First-principles data

r2SCAN ΔSCF on r2SCAN+rVV10 geometries predicts that a surface Al atom (bonded to F and 4 O, and to N of the adsorbate; 1.6 Å below the adsorbate-free surface's top heavy atom) beside intact adsorbed trisilylamine on amorphous Al2O3 with 7.2 F atoms/nm² (coverage 0.90 per nm²) (remark: its lab check passed, but had no case like this; one small patch, and a learned potential made the glass; the surface is metastable, as it has a lower form; its calibration, in a metal, may not carry over) has an Al 2p3/2 core ionization energy (relative to the vacuum level of the surface with no adsorbate, calibrated using one experimental peak) of 81.76 eV.